[HSE] monoclinic hafnium oxide, Ti–O complex (Ti_{Hf}–Oᵢ), charge -1, spin 1/2, about C1 symmetry, nucleus: O with 3 Hf at 2.05 to 2.10 Å, 4.43 Å from the atom with the most spin (remark: this charge is never the stable one): ¹⁷O isotropic hyperfine coupling constant = -5.16 MHz, ¹⁷O anisotropic HFCC A_aniso (A∥ = A_iso + 2A_aniso) = -3.06 MHz, net unpaired spin inside the atomic Voronoi polyhedron = 0.017 electrons, site-projected net spin of s character (PAW sphere) = 0.001 electrons, spin-up minus spin-down p occupation in the atom's PAW sphere = 0.015 electrons
[PBEsol on HSE06 geometries] α-alumina, Sc atom occupying an Al lattice site (Sc_{Al}), charge -1, spin 1/2, about C1 symmetry, nucleus: O with 3 Al at 1.81 to 1.95 Å and 1 Sc at 2.19 Å, 2.19 Å from the atom with the most spin, the 2nd highest in isotropic coupling's size of 3 such: ¹⁷O isotropic hyperfine coupling constant = -21.3 MHz, ¹⁷O anisotropic HFCC A_aniso (A∥ = A_iso + 2A_aniso) = -1.06 MHz, e²qQ/h for ¹⁷O = 2.60 MHz, net unpaired spin inside the atomic Voronoi polyhedron = 0.016 electrons
[PBEsol on HSE06 geometries] ordered Hf₀.₅Zr₀.₅O₂ [Pc, no. 7], Al–W complex (Al_{Hf}–W_{Hf}), polar orthorhombic phase, Hf and Zr in alternate (001) planes, charge -2, spin 3/2, about C1 symmetry, nucleus: O with 1 Al at 1.87 Å and 2 Zr at 2.01 to 2.15 Å, 3.06 Å from the atom with the most spin: ¹⁷O isotropic hyperfine coupling constant = -4.36 MHz, ¹⁷O anisotropic HFCC A_aniso (A∥ = A_iso + 2A_aniso) = -1.32 MHz, e²qQ/h for ¹⁷O = -1.07 MHz, net unpaired spin inside the atomic Voronoi polyhedron = 0.039 electrons
[HSE] monoclinic zirconia [P2₁/c, no. 14], La–Si complex (La_{Zr}–Si_{Zr}), charge 0, spin 1/2, about C1 symmetry, nucleus: O with 1 Si at 1.69 Å, 1 Zr at 2.20 Å and 1 La at 2.55 Å, 2.13 Å from the atom with the most spin (remark: a lower, rearranged state exists): ¹⁷O isotropic hyperfine coupling constant = -79.6 MHz, ¹⁷O anisotropic HFCC A_aniso (A∥ = A_iso + 2A_aniso) = -42.1 MHz, e²qQ/h for ¹⁷O = 5.12 MHz, nuclear quadrupole coupling asymmetry η = 0.12, net unpaired spin inside the atomic Voronoi polyhedron = 0.248 electrons, site-projected net spin of s character (PAW sphere) = 0.011 electrons
[r²SCAN on HSE06 geometries] beta-Ga2O3 [C2/m], Pb on Ga's site, charge 0, spin 1/2, on the Ga site with 6 O at a mean 2.00 Å, about Cs symmetry, nucleus: O with 2 Ga at 1.81 Å and 1 Pb at 2.19 Å, 2.19 Å from the atom with the most spin (remark: this charge is never the stable one; in a test radical the isotropic part was over 25% off the all-electron value): ¹⁷O isotropic hyperfine coupling constant = -115 MHz, ¹⁷O anisotropic HFCC A_aniso (A∥ = A_iso + 2A_aniso) = -15.5 MHz
[DD-PBE0 on HSE06 geometries] rutile germanium dioxide, Al–Al complex (Al_{Ge}–Al_{Ge}), charge 0, spin 1, about Cs symmetry, nucleus: O with 1 Ge at 1.97 Å and 2 Al at 1.98 to 2.02 Å, with the most spin: ¹⁷O isotropic hyperfine coupling constant = -27.0 MHz, ¹⁷O anisotropic HFCC A_aniso (A∥ = A_iso + 2A_aniso) = -64.1 MHz, e²qQ/h for ¹⁷O = -12.7 MHz, net unpaired spin inside the atomic Voronoi polyhedron = 0.843 electrons
[HSE] HfSiO4 [I41/amd], N on O's site next to Y on Hf's site, charge 0, spin 1, about Cs symmetry, nucleus: O with 1 Si at 1.63 Å and 2 Hf at 2.13 to 2.29 Å, 2.59 Å from the atom with the most spin, mean of 2 alike: ¹⁷O isotropic hyperfine coupling constant = -8.81 MHz, ¹⁷O anisotropic HFCC A_aniso (A∥ = A_iso + 2A_aniso) = -5.97 MHz, e²qQ/h for ¹⁷O = -2.49 MHz, nuclear quadrupole coupling asymmetry η = 0.78, net unpaired spin inside the atomic Voronoi polyhedron = 0.064 electrons, site-projected net spin of s character (PAW sphere) = 0.003 electrons
[HSE] rocksalt magnesium oxide, N–Ti complex (N_{O}–Ti_{Mg}), charge 0, spin 1/2, about C4v symmetry, nucleus: O with 6 Mg at 2.09 to 2.10 Å, 4.71 Å from the atom with the most spin, mean of 8 alike: ¹⁷O isotropic hyperfine coupling constant = -0.46 MHz, ¹⁷O anisotropic HFCC A_aniso (A∥ = A_iso + 2A_aniso) = -0.16 MHz, e²qQ/h for ¹⁷O = 0.05 MHz, net unpaired spin inside the atomic Voronoi polyhedron = 0.001 electrons
[DD-PBE0 on HSE06 geometries] α-quartz silica, Cd atom occupying a Si lattice site (Cd_{Si}), charge +1, spin 3/2, about C1 symmetry, nucleus: O with 1 Si at 1.59 Å and 1 Cd at 2.02 Å, 2.58 Å from the atom with the most spin (remark: a lower, rearranged state exists): ¹⁷O isotropic hyperfine coupling constant = -12.6 MHz, ¹⁷O anisotropic HFCC A_aniso (A∥ = A_iso + 2A_aniso) = -2.41 MHz, e²qQ/h for ¹⁷O = 3.72 MHz, net unpaired spin inside the atomic Voronoi polyhedron = 0.044 electrons
[r²SCAN on HSE06 geometries] cubic yttrium oxide [Ia3̄, no. 206], Zn atom occupying an Y lattice site (Zn_{Y}), charge -2, spin 1/2, on the Y site with 6 O at a mean 2.28 Å, about C1 symmetry, nucleus: O with 1 Zn at 2.07 Å and 3 Y at 2.23 to 2.30 Å, 2.07 Å from the atom with the most spin (remark: this charge is never the stable one; in a test radical the isotropic part was over 25% off the all-electron value): ¹⁷O isotropic hyperfine coupling constant = -69.2 MHz, ¹⁷O anisotropic HFCC A_aniso (A∥ = A_iso + 2A_aniso) = -11.2 MHz